Computed values

When rhombohedral WRu$_3$Si$_4$ (R3) is calculated with SevenNet-l3i5 (machine-learned potential), the bulk modulus is 172 GPa.
We ran DFT-PBEsol on Zn5S4Se (I-4) and found that its bulk modulus is 76 GPa.
When rhombohedral Ra$_2$AsI (R$\bar{3}$m) is calculated with DFT-PBEsol, the bulk modulus is 25 GPa.
When orthorhombic BaSrPt$_2$Ga$_2$Sn$_4$ (Amm2) is calculated with PET-OMat-S (machine-learned potential), the bulk modulus is 59 GPa.
When hexagonal ScZrCu$_4$Ga$_2$ (P$\bar{6}$m2) is calculated with MACE-MPA-0 (machine-learned potential), the bulk modulus is 118 GPa.
When trigonal Co$_2$ZnGe$_2$ (P$\bar{3}$m1) is calculated with DFT-PBEsol, the bulk modulus is 157 GPa.
When tetragonal TiZrGe (I4/mmm) is calculated with DFT-PBEsol, the bulk modulus is 124 GPa.
When LuIn3C6N12 (R3) is calculated with hybrid DFT (HSE06), the bulk modulus is 84 GPa.
We ran DFT-PBEsol on orthorhombic KNa$_2$H$_3$ (Immm) and found that its bulk modulus is 18 GPa.
When tetragonal ZrIr$_2$Cu (P4/mmm) is calculated with DFT-PBEsol, the bulk modulus is 242 GPa.
When triclinic H$_2$InCl$_5$ (P1) is calculated with rVV10, the bulk modulus is 10 GPa.
We ran PET-MAD-S 1.6+D3(BJ) (machine-learned potential) on monoclinic Fr$_6$H$_2$Br$_3$Cl (Cm) and found that its bulk modulus is 12 GPa.
When La2S2Te (Immm) is calculated with DFT-PBEsol, the bulk modulus is 47 GPa.
When rhombohedral BaIr$_2$Pd (R3m) is calculated with DFT-PBEsol, the bulk modulus is 92 GPa.
When monoclinic TiTaWMo (Pm) is calculated with EAM (force field), the bulk modulus is 199 GPa.
We ran PET-OMat-S (machine-learned potential) on trigonal Cd$_2$Zn$_2$S$_3$Se (P3m1) and found that its bulk modulus is 55 GPa.
We ran DFT-PBEsol on trigonal HfNbN$_2$ (P$\bar{3}$m1) and found that its bulk modulus is 307 GPa.
We ran DFT-PBEsol on cubic GaAsO$_4$ (F$\bar{4}$3m) and found that its bulk modulus is 102 GPa.
When TaCr (Pm-3m) is calculated with DFT-PBEsol, the bulk modulus is 238 GPa.
We ran hybrid DFT (HSE06) on cubic SrMg$_2$In (F$\bar{4}$3m) and found that its bulk modulus is 32 GPa.
When TiAg4Al (Cmmm) is calculated with MACE-MPA-0 (machine-learned potential), the bulk modulus is 97 GPa.
When tetragonal TiCu$_2$Ga (P4/mmm) is calculated with hybrid DFT (HSE06) (remark: doubtful: it relaxed to a cell whose proportions differ from the given one's by over 8%), the bulk modulus is 121 GPa.
When monoclinic InAl$_3$N$_2$As$_2$ (Cm) is calculated with MACE-MPA-0 (machine-learned potential), the bulk modulus is 84 GPa.
We ran DFT-PBEsol on V3Mo3Al2C4 (P-3m1) and found that its bulk modulus is 217 GPa.
We ran PET-OMAD-S (machine-learned potential) on trigonal GaIn$_2$BAs$_4$ (P3m1) and found that its bulk modulus is 64 GPa.
We ran DFT-PBEsol on tetragonal PbMg$_2$H$_6$ (P4/mmm) and found that its bulk modulus is 45 GPa.
We ran DFT-PBEsol on triclinic GaFeN$_8$ (P$\bar{1}$) and found that its bulk modulus is 229 GPa.
We ran PET-OMat-S (machine-learned potential) on orthorhombic RbBa$_2$TaO$_5$ (Immm) and found that its bulk modulus is 80 GPa.
We ran hybrid DFT (HSE06) on tetragonal MnCrAl (P4/nmm) and found that its bulk modulus is 205 GPa.
When orthorhombic In$_4$AsP$_2$Te (Cmmm) is calculated with MACE-MPA-0 (machine-learned potential), the bulk modulus is 64 GPa.
When hexagonal Ta$_4$GeC$_2$P (P$\bar{6}$m2) is calculated with DFT-PBEsol, the bulk modulus is 241 GPa.
We ran PET-OMat-S (machine-learned potential) on MoZnAl2 (I-4m2) and found that its bulk modulus is 135 GPa.